Calculated properties

1. BaAg2Bi2O6 [C2/m, no. 12]: r2SCAN Ag 4d contribution to N(E_F) in states per eV per Ag atom 0.009, Ba 5d contribution to N(E_F) in states per eV per Ba atom 0.010, Bi 6s contribution to N(E_F) in states per eV per Bi atom 0.052, Bi 6p contribution to N(E_F) in states per eV per Bi atom 0.006, O 2p contribution to N(E_F) in states per eV per O atom 0.050
2. LaCuZnAl2 [Imm2, no. 44]: r2SCAN La 5d contribution to N(E_F) in states per eV per La atom 0.93, La 4f contribution to N(E_F) in states per eV per La atom 0.074, Cu 3d contribution to N(E_F) in states per eV per Cu atom 0.096, Zn 3d contribution to N(E_F) in states per eV per Zn atom 0.011, Al 3p contribution to N(E_F) in states per eV per Al atom 0.33
3. MgGa2P2 [P63/mmc, no. 194]: r2SCAN Ga 4s contribution to N(E_F) in states per eV per Ga atom 0.027, Ga 4p contribution to N(E_F) in states per eV per Ga atom 0.018, P 3p contribution to N(E_F) in states per eV per P atom 0.052
4. BaIrSi2 [C2221]: r2SCAN Ba 5d contribution to N(E_F) in states per eV per Ba atom 0.29, Ir 5d contribution to N(E_F) in states per eV per Ir atom 0.34, Si 3p contribution to N(E_F) in states per eV per Si atom 0.33
5. PdAu4Zn5 [P4/mmm]: r2SCAN Pd 4d contribution to N(E_F) in states per eV per Pd atom 0.21, Au 5d contribution to N(E_F) in states per eV per Au atom 0.061, Zn 3d contribution to N(E_F) in states per eV per Zn atom 0.006
6. SrPt2Al9 [I41/amd, no. 141]: r2SCAN Sr 4d contribution to N(E_F) in states per eV per Sr atom 0.31, Pt 5d contribution to N(E_F) in states per eV per Pt atom 0.15, Al 3p contribution to N(E_F) in states per eV per Al atom 0.22
7. HfTaMo2 [P4/mmm]: r2SCAN Hf 5d contribution to N(E_F) in states per eV per Hf atom 0.83, Ta 5d contribution to N(E_F) in states per eV per Ta atom 0.66, Mo 4d contribution to N(E_F) in states per eV per Mo atom 1.41
8. Sc4PdZnAl2 [R-3m, no. 166]: r2SCAN Sc 3d contribution to N(E_F) in states per eV per Sc atom 0.63, Pd 4d contribution to N(E_F) in states per eV per Pd atom 0.29, Zn 3d contribution to N(E_F) in states per eV per Zn atom 0.011, Al 3p contribution to N(E_F) in states per eV per Al atom 0.24
9. Co2MoSi [P4/mmm, no. 123]: r2SCAN Co 3d contribution to N(E_F) in states per eV per Co atom 0.59, Mo 4d contribution to N(E_F) in states per eV per Mo atom 0.70, Si 3p contribution to N(E_F) in states per eV per Si atom 0.14
10. K2PuZrS4 [P2/m, no. 10]: r2SCAN Pu 6d contribution to N(E_F) in states per eV per Pu atom 0.24, Pu 5f contribution to N(E_F) in states per eV per Pu atom 1.49, Zr 4d contribution to N(E_F) in states per eV per Zr atom 1.05, S 3p contribution to N(E_F) in states per eV per S atom 0.055
11. Sr2IrAgN [P4/mmm]: r2SCAN Sr 4d contribution to N(E_F) in states per eV per Sr atom 0.47, Ir 5d contribution to N(E_F) in states per eV per Ir atom 0.34, Ag 4d contribution to N(E_F) in states per eV per Ag atom 0.019, N 2p contribution to N(E_F) in states per eV per N atom 0.18
12. Y3Ru3Ge2Si [P-62m, no. 189]: r2SCAN Y 4d contribution to N(E_F) in states per eV per Y atom 0.20, Ru 4d contribution to N(E_F) in states per eV per Ru atom 0.40, Ge 4s contribution to N(E_F) in states per eV per Ge atom 0.005, Ge 4p contribution to N(E_F) in states per eV per Ge atom 0.25, Si 3p contribution to N(E_F) in states per eV per Si atom 0.049